amorphous SiO2 surface carrying 4.1 × 10¹⁴ OH/cm², band of the Hf-Cl stretch of Cl bonded to Hf (mixed with the torsion of OH bonded to Si; 2 modes per cell) at the reacting site after the step O-H* + HfCl4 → O-HfCl3* + HCl, cell area 1.5 nm² by r²SCAN+rVV10 (remark: such values missed their lab check in r2SCAN+rVV10; one small patch, and a learned potential made the glass; the product may have lower forms; less sure, as it couples to atoms that were held) → intensity-weighted mean harmonic frequency 393 cm-1, harmonic frequency of the deuterated isotopologue (D replacing H) 356 cm-1
amorphous HfO2 surface carrying 6.7 × 10¹⁴ OH/cm², band of the O-H stretch of OH bonded to Hf (one mode per cell) at the reacting site before the step O-H* + SiMe3(NMe2) → O-SiMe3* + HNMe2, cell area 1.2 nm² by PBEsol (remark: such values missed their lab check in r2SCAN+rVV10; one small patch, and a learned potential made the glass) → harmonic vibrational wavenumber ν̃ 3747 cm-1